Relaxed structures from a DFT study of B on Si's site next to C on Si's site in SiC (P63mc)

They can include metastable forms and reference structures, such as a clean host or a free molecule. Learned potentials proposed many of the starting structures, and made any amorphous part.

A periodic cell (BC201Si198, net moment 1 μB), relaxed in DD-r2SCAN (15.1% exact exchange):
400
Lattice="15.3472 0 0 -7.6736 13.291 0 0 0 20.0951" pbc="T T T"
Si 6.136 -0.001 -0.002
Si 9.207 -0.001 0.001
Si 12.28 -0.001 -0.001
Si -1.533 2.656 0
Si 1.535 2.656 0.002
Si 4.603 2.657 0.001
Si 7.672 2.657 0
Si 10.743 2.657 0
Si -3.07 5.317 0
Si 0 5.316 0.002
Si 3.069 5.316 0.003
Si 6.138 5.317 0
Si -1.536 7.976 0
Si 1.534 7.976 0.002
Si 4.605 7.976 0.001
Si -0.002 10.634 0.001
Si 3.07 10.633 0.001
C 9.206 -0.001 1.887
C -1.533 2.655 1.887
C 1.535 2.654 1.889
C 4.602 2.655 1.888
C 7.672 2.656 1.886
C 10.743 2.656 1.885
C -3.07 5.315 1.886
C 0 5.314 1.887
C 3.069 5.315 1.888
C 6.138 5.315 1.886
C 9.207 5.315 1.884
C -1.537 7.974 1.887
C 1.533 7.975 1.887
C 4.604 7.975 1.887
C 7.673 7.973 1.881
C 10.742 7.973 1.881
C -3.071 10.632 1.883
C -0.003 10.633 1.888
C 3.069 10.633 1.887
C 6.138 10.634 1.883
C 9.207 10.631 1.881
C -7.673 13.289 1.884
C -4.605 13.288 1.884
C -1.538 13.29 1.885
C 4.606 13.289 1.886
Si 0.001 1.767 2.52
Si 3.069 1.766 2.52
Si 6.137 1.77 2.517
Si 9.207 1.771 2.514
Si 12.278 1.77 2.515
Si -1.535 4.428 2.515
Si 1.535 4.426 2.518
Si 4.603 4.427 2.517
Si 7.672 4.429 2.514
Si 10.742 4.429 2.513
Si -3.072 7.088 2.515
Si -0.001 7.087 2.515
Si 3.069 7.088 2.515
Si 6.139 7.088 2.515
Si 9.207 7.088 2.512
Si -4.605 9.744 2.51
Si -1.538 9.747 2.517
Si 1.533 9.748 2.516
Si 4.605 9.748 2.517
Si 7.67 9.744 2.508
Si -6.14 12.404 2.513
Si -3.072 12.402 2.517
Si -0.004 12.405 2.518
Si 3.069 12.405 2.516
Si 6.142 12.404 2.518
C 0.002 1.764 4.415
C 3.069 1.76 4.416
C 6.136 1.769 4.409
C 9.207 1.771 4.405
C 12.278 1.77 4.405
C -1.535 4.426 4.407
C 1.535 4.423 4.41
C 4.602 4.424 4.41
C 7.672 4.428 4.404
C 10.742 4.428 4.404
C -3.074 7.087 4.409
C -0.002 7.086 4.406
C 3.068 7.088 4.406
C 6.139 7.087 4.408
C 9.206 7.086 4.405
C -4.607 9.742 4.4
C -1.541 9.746 4.411
C 1.531 9.749 4.409
C 4.605 9.749 4.41
C 7.668 9.741 4.396
C -6.139 12.4 4.403
C -3.073 12.4 4.41
C -0.007 12.407 4.413
C 3.069 12.406 4.407
C 6.145 12.405 4.415
Si 6.129 0.001 5.04
Si 9.205 0 5.029
Si 12.28 -0.001 5.029
Si 1.537 2.649 5.038
Si 4.601 2.65 5.037
Si 7.672 2.656 5.027
Si 10.743 2.656 5.025
Si 13.813 2.653 5.03
Si 0 5.312 5.027
Si 3.069 5.314 5.028
Si 6.138 5.313 5.028
Si 9.207 5.313 5.024
Si 12.276 5.313 5.027
Si -1.538 7.972 5.028
Si 1.532 7.975 5.027
Si 4.604 7.975 5.027
Si 7.674 7.974 5.03
Si 10.736 7.974 5.032
Si -3.08 10.63 5.035
Si -0.007 10.634 5.032
Si 3.068 10.634 5.029
Si 6.144 10.633 5.034
Si 9.201 10.625 5.006
Si -7.664 13.284 5.048
Si -4.607 13.276 5.04
C 6.119 0.003 6.933
C 9.203 0.001 6.914
C 12.284 -0.001 6.913
C -1.531 2.65 6.915
C 1.542 2.646 6.925
C 4.597 2.646 6.925
C 7.671 2.655 6.911
C 10.743 2.655 6.909
C 0.001 5.31 6.912
C 3.069 5.318 6.912
C 6.138 5.314 6.913
C 9.207 5.313 6.908
C 12.275 5.313 6.913
C -1.538 7.97 6.912
C 1.532 7.976 6.911
C 4.603 7.975 6.911
C 7.677 7.976 6.921
C 10.732 7.977 6.924
C -3.091 10.628 6.929
C -0.013 10.636 6.918
C 3.069 10.636 6.915
C 6.151 10.633 6.926
C 9.193 10.617 6.87
C -7.651 13.279 6.949
C -4.61 13.258 6.934
Si 7.662 0.884 7.544
Si 10.745 0.883 7.539
Si 13.829 0.874 7.547
Si 0.006 3.535 7.54
Si 3.07 3.548 7.544
Si 6.135 3.539 7.539
Si 9.207 3.541 7.537
Si 12.28 3.538 7.539
Si -1.535 6.197 7.538
Si 1.534 6.203 7.539
Si 4.604 6.204 7.539
Si 7.675 6.203 7.538
Si 10.737 6.203 7.538
Si -3.073 8.854 7.545
Si -0.006 8.861 7.539
Si 3.068 8.862 7.539
Si 6.138 8.859 7.543
Si -1.558 11.519 7.548
Si 1.529 11.52 7.54
Si 4.613 11.518 7.54
Si 1.572 0.874 7.586
Si 4.567 0.871 7.582
Si 9.201 8.888 7.559
Si -4.662 11.479 7.56
Si 7.709 11.492 7.569
C 13.871 0.847 9.432
C 7.645 0.881 9.432
C 10.752 0.88 9.429
C 0.012 3.529 9.429
C 6.138 3.543 9.429
C 9.209 3.542 9.428
C 12.285 3.535 9.429
C 3.072 3.561 9.434
C -1.531 6.193 9.428
C 1.534 6.208 9.429
C 4.606 6.208 9.429
C 7.687 6.223 9.427
C 10.729 6.221 9.427
C -3.062 8.84 9.433
C -0.005 8.864 9.429
C 3.069 8.864 9.428
C 6.136 8.858 9.43
C -4.822 11.174 9.437
C -1.595 11.52 9.434
C 1.527 11.519 9.429
C 4.642 11.516 9.428
C 1.675 0.847 9.494
C 4.485 0.852 9.49
C 9.196 9.017 9.486
C 7.857 11.407 9.492
Si 9.199 0 10.049
Si -1.517 2.638 10.049
Si 7.671 2.655 10.05
Si 10.747 2.654 10.048
Si -3.072 5.319 10.048
Si 6.142 5.327 10.049
Si 9.208 5.318 10.048
Si 1.532 7.981 10.049
Si -0.024 10.638 10.049
Si 3.081 10.636 10.047
C 9.2 10.595 10.045
Si 4.63 13.285 10.048
Si 6.084 0.003 10.061
Si 1.554 2.659 10.059
Si 4.595 2.667 10.058
Si 0.006 5.31 10.05
Si 3.071 5.327 10.051
Si -4.618 8.007 10.053
Si -1.53 7.966 10.052
Si 4.603 7.979 10.05
Si 7.677 8.008 10.056
Si -3.124 10.604 10.072
Si 6.193 10.621 10.053
Si -7.572 13.245 10.063
B 3.081 0.391 10.191
C -6.135 10.628 11.714
C 3.08 0.037 11.789
C 0.006 0.004 11.928
C 6.142 0.008 11.934
C 9.209 0.003 11.932
C 12.284 0.001 11.93
C -1.53 2.657 11.931
C 1.537 2.671 11.937
C 4.608 2.674 11.937
C 7.675 2.662 11.933
C 10.746 2.658 11.932
C -3.069 5.317 11.93
C 0.001 5.32 11.933
C 3.07 5.325 11.935
C 6.142 5.324 11.932
C 9.21 5.317 11.931
C -4.603 7.972 11.928
C -1.534 7.977 11.933
C 1.534 7.98 11.932
C 4.604 7.979 11.932
C 7.673 7.976 11.93
C -3.073 10.638 11.933
C -0.005 10.638 11.93
C 3.072 10.637 11.93
C 6.141 10.634 11.928
Si 3.072 1.784 12.547
Si -4.621 9.755 12.505
Si 7.692 9.76 12.505
Si -6.114 12.406 12.45
Si -3.082 12.429 12.512
Si 0.007 1.774 12.556
Si 6.14 1.78 12.56
Si 9.21 1.774 12.561
Si 12.282 1.772 12.559
Si -1.533 4.431 12.558
Si 1.536 4.439 12.564
Si 4.607 4.442 12.563
Si 7.675 4.434 12.56
Si 10.744 4.431 12.56
Si -3.069 7.09 12.557
Si 0 7.092 12.562
Si 3.069 7.095 12.562
Si 6.139 7.095 12.56
Si 9.209 7.089 12.555
Si -1.537 9.751 12.559
Si 1.534 9.752 12.557
Si 4.607 9.75 12.557
Si -0.001 12.409 12.559
Si 3.073 12.409 12.557
Si 6.147 12.406 12.552
C 0.004 1.774 14.444
C 3.071 1.77 14.437
C 6.14 1.777 14.448
C 12.28 1.774 14.449
C -1.533 4.432 14.449
C 10.744 4.431 14.449
C -3.069 7.091 14.447
C 6.14 7.094 14.448
C 9.209 7.088 14.443
C -4.617 9.754 14.41
C -1.537 9.75 14.446
C 1.535 9.751 14.448
C 4.607 9.75 14.446
C 7.69 9.758 14.412
C -6.123 12.396 14.38
C -3.076 12.415 14.416
C 0 12.408 14.448
C 3.071 12.408 14.448
C 6.142 12.408 14.44
C 9.209 1.774 14.451
C 1.536 4.435 14.453
C 4.605 4.436 14.452
C 7.674 4.433 14.45
C 0 7.091 14.451
C 3.07 7.093 14.452
Si -6.134 10.641 15.045
Si -3.078 10.641 15.043
Si -7.66 13.286 15.041
Si -4.605 13.287 15.046
Si 6.134 0.002 15.058
Si 9.209 0.002 15.07
Si 12.281 0.001 15.067
Si -1.532 2.659 15.069
Si 1.536 2.66 15.065
Si 4.605 2.661 15.066
Si 7.675 2.661 15.071
Si 10.745 2.659 15.071
Si -3.069 5.318 15.069
Si 0 5.319 15.072
Si 3.07 5.321 15.074
Si 6.14 5.321 15.072
Si 9.209 5.318 15.069
Si -4.607 7.981 15.054
Si -1.536 7.978 15.069
Si 1.535 7.979 15.072
Si 4.606 7.979 15.07
Si 7.678 7.984 15.054
Si -0.001 10.636 15.069
Si 3.071 10.636 15.069
Si 6.148 10.636 15.053
C 3.067 0 16.937
C 6.136 0 16.946
C -4.604 7.98 16.942
C 7.675 7.981 16.943
C -6.138 10.637 16.936
C -3.073 10.636 16.936
C 6.143 10.633 16.942
C -7.666 13.289 16.935
C 9.209 0.001 16.954
C 12.28 0 16.951
C -1.532 2.659 16.953
C 1.537 2.659 16.951
C 4.603 2.66 16.951
C 7.673 2.66 16.955
C 10.744 2.659 16.955
C -3.068 5.318 16.954
C 0 5.318 16.956
C 3.07 5.319 16.957
C 6.139 5.319 16.955
C 9.209 5.318 16.953
C -1.535 7.977 16.953
C 1.535 7.977 16.956
C 4.605 7.977 16.955
C -0.001 10.634 16.953
C 3.07 10.634 16.953
Si 1.536 0.886 17.575
Si 4.601 0.886 17.575
Si 7.672 0.886 17.58
Si 10.745 0.886 17.583
Si 13.818 0.884 17.574
Si 0.002 3.545 17.583
Si 3.069 3.546 17.583
Si 6.138 3.546 17.583
Si 9.209 3.545 17.583
Si 12.279 3.545 17.583
Si -1.535 6.204 17.584
Si 1.535 6.205 17.586
Si 4.604 6.205 17.585
Si 7.674 6.207 17.579
Si 10.744 6.206 17.578
Si -3.07 8.865 17.574
Si -0.001 8.863 17.584
Si 3.07 8.862 17.584
Si 6.14 8.863 17.578
Si 9.209 8.866 17.572
Si -4.605 11.521 17.571
Si -1.538 11.519 17.575
Si 1.535 11.52 17.583
Si 4.607 11.519 17.578
Si 7.677 11.52 17.572
C 1.535 0.885 19.469
C 4.602 0.885 19.469
C 7.672 0.885 19.472
C 10.744 0.885 19.474
C 13.815 0.885 19.468
C 0.001 3.544 19.475
C 3.069 3.544 19.475
C 6.137 3.544 19.474
C 9.208 3.544 19.474
C 12.279 3.544 19.475
C -1.535 6.203 19.475
C 1.535 6.203 19.477
C 4.604 6.203 19.476
C 7.673 6.204 19.47
C 10.743 6.204 19.47
C -3.07 8.862 19.468
C -0.001 8.861 19.475
C 3.069 8.861 19.475
C 6.139 8.862 19.47
C 9.208 8.862 19.466
C -4.605 11.519 19.466
C -1.537 11.519 19.469
C 1.534 11.518 19.475
C 4.605 11.518 19.47
C 7.674 11.519 19.466
Si 0.001 -0.001 20.092
Si 3.069 -0.001 20.092
Si 9.208 5.317 20.093
Si -4.605 7.976 20.09
Si 7.674 7.975 20.091
Si -6.139 10.633 20.089
Si -3.071 10.633 20.091
Si 6.139 10.634 20.092

A periodic cell (BC201Si198, charge -1), relaxed in DD-r2SCAN (15.1% exact exchange):
400
Lattice="15.3472 0 0 -7.6736 13.291 0 0 0 20.0951" pbc="T T T"
Si -0.002 0.009 0.014
Si 3.068 0.002 0.005
Si 6.138 0 0.003
Si 9.209 0.001 0.004
Si 12.279 0.009 0.014
Si 1.527 2.657 0.014
Si 4.6 2.657 0.007
Si 7.675 2.657 0.006
Si 10.751 2.656 0.014
Si -3.063 5.311 0.014
Si -0.005 5.311 0.014
Si 3.066 5.315 0.006
Si 6.138 5.316 0.003
Si 9.211 5.315 0.005
Si -4.602 7.974 0.005
Si -1.534 7.973 0.005
Si 1.531 7.973 0.007
Si 4.603 7.975 0.003
Si 7.674 7.975 0.003
Si -6.139 10.636 0.005
Si -3.07 10.633 0.003
Si -0.001 10.633 0.003
Si 3.068 10.635 0.006
Si 6.138 10.636 0.005
C -0.005 0.016 1.904
C 3.066 0.004 1.888
C 6.138 0 1.886
C 9.21 0.002 1.886
C 12.283 0.016 1.905
C -1.534 2.659 1.865
C 1.519 2.657 1.902
C 4.597 2.656 1.892
C 7.677 2.656 1.89
C 10.759 2.655 1.905
C -3.059 5.305 1.904
C -0.01 5.304 1.902
C 3.066 5.315 1.888
C 6.138 5.316 1.886
C 9.211 5.315 1.888
C -4.601 7.972 1.889
C -1.533 7.971 1.888
C 1.529 7.971 1.892
C 4.603 7.976 1.886
C 7.674 7.976 1.886
C -6.14 10.638 1.889
C -3.069 10.634 1.886
C -0.001 10.633 1.886
C 3.069 10.638 1.89
C 6.138 10.636 1.888
Si 3.052 1.776 2.529
Si 6.136 1.773 2.519
Si 9.22 1.773 2.521
Si 1.531 4.429 2.531
Si 4.601 4.43 2.518
Si 7.674 4.43 2.517
Si 10.746 4.43 2.525
Si -3.063 7.079 2.52
Si -0.006 7.073 2.529
Si 3.067 7.087 2.518
Si 6.138 7.089 2.515
Si 9.21 7.088 2.516
Si -4.604 9.748 2.516
Si -1.535 9.743 2.517
Si 1.533 9.746 2.519
Si 4.604 9.749 2.517
Si 7.673 9.749 2.516
Si -6.145 12.416 2.52
Si -3.073 12.408 2.517
Si 0.001 12.406 2.516
Si 3.075 12.415 2.521
Si 6.139 12.409 2.525
Si -0.035 1.797 2.557
Si 12.319 1.796 2.559
Si -1.531 4.388 2.557
C 3.021 1.782 4.417
C 6.136 1.775 4.407
C 9.246 1.776 4.408
C 1.537 4.432 4.409
C 4.602 4.431 4.404
C 7.675 4.431 4.404
C 10.741 4.433 4.409
C -0.016 7.043 4.417
C -3.053 7.055 4.405
C 3.068 7.087 4.404
C 6.138 7.089 4.404
C 9.209 7.088 4.404
C -4.606 9.747 4.405
C -1.535 9.739 4.406
C 1.535 9.744 4.407
C 4.605 9.749 4.404
C 7.673 9.749 4.404
C -6.16 12.437 4.405
C -3.077 12.409 4.406
C 0.004 12.408 4.405
C 3.091 12.437 4.408
C 6.139 12.403 4.409
C -0.172 1.878 4.477
C 12.458 1.877 4.487
C -1.53 4.23 4.477
Si 3.055 0.013 5.031
Si 6.136 0.002 5.027
Si 9.218 0.006 5.028
Si 12.318 0.045 5.04
Si 15.31 0.046 5.037
Si 4.581 2.66 5.03
Si 7.686 2.659 5.026
Si 10.802 2.672 5.04
Si 3.063 5.314 5.03
Si 6.137 5.314 5.025
Si 9.211 5.315 5.027
Si 12.299 5.263 5.037
Si -4.596 7.962 5.025
Si -1.531 7.957 5.031
Si 1.524 7.955 5.03
Si 4.601 7.975 5.025
Si 7.675 7.976 5.025
Si -6.147 10.648 5.025
Si -3.07 10.633 5.026
Si 0 10.631 5.027
Si 3.076 10.645 5.026
Si 6.139 10.637 5.027
C -1.511 2.673 5.06
Si 1.461 2.685 5.078
Si -0.014 5.241 5.078
C -1.448 2.709 6.741
C 0 0 6.906
C 3.055 0.015 6.911
C 6.136 0.002 6.909
C 9.211 0.002 6.909
C 12.29 0.012 6.911
C 1.436 2.716 6.944
C 4.582 2.662 6.909
C 7.674 2.659 6.908
C 10.759 2.664 6.911
C 0 5.203 6.944
C -3.07 5.317 6.906
C 3.069 5.317 6.907
C 6.137 5.317 6.908
C 9.208 5.317 6.908
C -4.603 7.972 6.906
C -1.529 7.956 6.911
C 1.526 7.955 6.909
C 4.603 7.974 6.908
C 7.673 7.975 6.908
C -6.141 10.637 6.906
C -3.071 10.632 6.909
C -0.001 10.63 6.909
C 3.07 10.634 6.908
C 6.139 10.633 6.908
Si 1.508 0.932 7.528
Si 4.594 0.891 7.534
Si 7.673 0.887 7.535
Si 10.753 0.892 7.53
Si 13.837 0.949 7.481
B -0.013 3.538 7.463
Si 3.016 3.545 7.53
Si 6.127 3.543 7.532
Si 9.219 3.545 7.533
Si 12.344 3.535 7.48
Si -1.509 6.157 7.528
Si 1.508 6.157 7.53
Si 4.596 6.199 7.535
Si 7.673 6.201 7.535
Si 10.75 6.197 7.533
Si -0.001 8.85 7.534
Si -3.064 8.852 7.534
Si 3.062 8.852 7.532
Si 6.137 8.862 7.535
Si 9.21 8.862 7.532
Si -4.61 11.529 7.534
Si -1.536 11.519 7.535
Si 1.535 11.519 7.535
Si 4.609 11.529 7.533
Si 7.671 11.529 7.533
C -0.015 3.536 9.282
C 1.533 0.886 9.418
C 4.602 0.887 9.424
C 7.673 0.887 9.425
C 10.742 0.886 9.419
C 13.814 0.903 9.389
C 3.065 3.547 9.421
C 6.137 3.544 9.424
C 9.21 3.545 9.423
C 12.292 3.538 9.389
C -1.536 6.202 9.418
C 1.534 6.198 9.421
C 4.603 6.203 9.426
C 7.673 6.202 9.426
C 10.744 6.201 9.423
C -3.069 8.86 9.425
C -0.001 8.859 9.424
C 3.068 8.86 9.424
C 6.138 8.861 9.426
C 9.208 8.861 9.424
C -4.605 11.52 9.425
C -1.535 11.519 9.426
C 1.534 11.519 9.425
C 4.605 11.522 9.423
C 7.672 11.521 9.423
Si -0.004 0.012 10.025
Si 3.062 0.006 10.038
Si 6.136 0.002 10.043
Si 9.21 0.002 10.042
Si 12.287 0.011 10.025
Si -1.507 2.675 9.993
Si 1.498 2.675 9.99
Si 4.594 2.662 10.039
Si 7.674 2.66 10.042
Si 10.757 2.662 10.025
Si -3.062 5.308 10.025
Si -0.004 5.277 9.99
Si 3.063 5.313 10.039
Si 6.136 5.316 10.043
Si 9.21 5.316 10.042
Si -4.603 7.972 10.042
Si -1.534 7.966 10.038
Si 1.532 7.965 10.039
Si 4.602 7.974 10.043
Si 7.673 7.975 10.044
Si -6.141 10.636 10.042
Si -3.071 10.632 10.043
Si 0 10.63 10.043
Si 3.071 10.633 10.042
Si 6.139 10.636 10.042
C 3.067 0.002 11.926
C 6.138 0.001 11.93
C 9.209 0.001 11.928
C 12.281 0.003 11.918
C 15.343 0.003 11.919
C -1.53 2.662 11.903
C 1.525 2.663 11.903
C 4.602 2.66 11.927
C 7.673 2.659 11.928
C 10.747 2.661 11.918
C -0.001 5.306 11.903
C 3.069 5.317 11.928
C 6.138 5.317 11.93
C 9.208 5.317 11.929
C 12.277 5.313 11.919
C -4.605 7.974 11.929
C -1.535 7.973 11.926
C 1.534 7.973 11.927
C 4.603 7.975 11.93
C 7.673 7.975 11.931
C -6.14 10.633 11.929
C -3.07 10.633 11.93
C 0 10.633 11.93
C 3.069 10.633 11.929
C 6.138 10.633 11.929
Si -0.002 1.778 12.54
Si 3.059 1.778 12.541
Si 12.286 1.778 12.54
Si -1.531 4.427 12.54
Si 1.529 4.428 12.542
Si -0.001 7.077 12.542
Si 6.136 1.774 12.555
Si 9.212 1.775 12.551
Si 4.601 4.431 12.555
Si 7.673 4.431 12.557
Si 10.746 4.43 12.551
Si -3.069 7.084 12.55
Si 3.068 7.086 12.555
Si 6.138 7.089 12.557
Si 9.208 7.088 12.557
Si -4.605 9.747 12.556
Si -1.535 9.744 12.555
Si 1.534 9.745 12.555
Si 4.604 9.747 12.557
Si 7.673 9.748 12.557
Si -6.143 12.409 12.55
Si -3.073 12.407 12.555
Si 0 12.406 12.556
Si 3.073 12.408 12.551
Si 6.139 12.409 12.551
C -0.001 1.773 14.44
C 3.066 1.774 14.44
C 6.138 1.773 14.449
C 9.209 1.774 14.445
C 12.279 1.774 14.439
C -1.535 4.43 14.44
C 1.533 4.43 14.442
C 4.603 4.431 14.449
C 7.673 4.431 14.45
C 10.743 4.43 14.445
C -3.07 7.087 14.445
C 0 7.085 14.44
C 3.069 7.088 14.449
C 9.208 7.088 14.45
C -4.605 9.747 14.449
C -1.535 9.746 14.448
C 1.535 9.746 14.449
C 4.604 9.747 14.45
C 7.673 9.747 14.45
C -6.141 12.406 14.445
C -3.071 12.406 14.448
C 0 12.406 14.449
C 3.071 12.406 14.445
C 6.138 12.406 14.446
C 6.138 7.089 14.45
Si -0.001 0.003 15.065
Si 3.067 0.003 15.065
Si 6.138 0.001 15.069
Si 9.209 0.001 15.067
Si 12.278 0.003 15.065
Si -1.534 2.659 15.062
Si 1.532 2.659 15.064
Si 4.601 2.659 15.067
Si 7.674 2.659 15.069
Si 10.745 2.658 15.065
Si -3.068 5.315 15.065
Si -0.001 5.315 15.064
Si 3.066 5.315 15.068
Si 6.138 5.316 15.07
Si 9.209 5.316 15.07
Si -4.604 7.974 15.069
Si -1.534 7.972 15.065
Si 1.533 7.972 15.067
Si 4.603 7.975 15.07
Si 7.673 7.975 15.071
Si -6.14 10.635 15.069
Si -3.07 10.633 15.069
Si 0 10.633 15.069
Si 3.069 10.634 15.069
Si 6.138 10.635 15.07
C -0.001 0.002 16.953
C 3.068 0.002 16.953
C 6.138 0.001 16.955
C 9.209 0.001 16.955
C 12.277 0.002 16.953
C -1.535 2.659 16.952
C 1.533 2.658 16.952
C 4.602 2.659 16.955
C 7.674 2.659 16.956
C 10.744 2.658 16.953
C -3.069 5.316 16.953
C -0.001 5.316 16.952
C 3.067 5.316 16.956
C 6.138 5.316 16.957
C 9.209 5.316 16.958
C -4.604 7.974 16.956
C -1.535 7.973 16.953
C 1.533 7.974 16.955
C 4.603 7.975 16.957
C 7.673 7.975 16.957
C -6.14 10.634 16.956
C -3.07 10.633 16.955
C 0 10.633 16.955
C 3.069 10.634 16.956
C 6.138 10.635 16.958
Si 1.533 0.888 17.585
Si 4.603 0.887 17.584
Si 7.673 0.886 17.584
Si 10.744 0.887 17.586
Si 13.812 0.887 17.583
Si 0 3.545 17.582
Si 3.066 3.543 17.587
Si 6.138 3.543 17.586
Si 9.211 3.543 17.587
Si 12.278 3.545 17.583
Si -1.535 6.201 17.585
Si 1.532 6.201 17.587
Si 4.602 6.202 17.585
Si 7.674 6.202 17.586
Si 10.746 6.201 17.587
Si -3.069 8.86 17.584
Si -0.001 8.86 17.584
Si 3.067 8.861 17.586
Si 6.138 8.862 17.586
Si 9.209 8.862 17.586
Si -4.605 11.521 17.584
Si -1.535 11.519 17.584
Si 1.534 11.52 17.584
Si 4.603 11.523 17.587
Si 7.673 11.523 17.587
C 1.533 0.888 19.478
C 4.603 0.886 19.475
C 7.674 0.886 19.475
C 10.744 0.887 19.479
C 13.812 0.887 19.474
C -0.001 3.544 19.473
C 3.065 3.542 19.48
C 6.138 3.543 19.478
C 9.212 3.542 19.481
C 12.278 3.544 19.474
C -1.535 6.201 19.478
C 1.53 6.2 19.48
C 4.602 6.202 19.476
C 7.674 6.202 19.476
C 10.747 6.2 19.481
C -3.068 8.861 19.476
C -0.001 8.861 19.475
C 3.067 8.862 19.478
C 6.138 8.863 19.476
C 9.209 8.862 19.477
C -4.604 11.521 19.476
C -1.535 11.519 19.475
C 1.534 11.52 19.475
C 4.603 11.525 19.482
C 7.673 11.525 19.481
Si -1.535 2.659 20.091
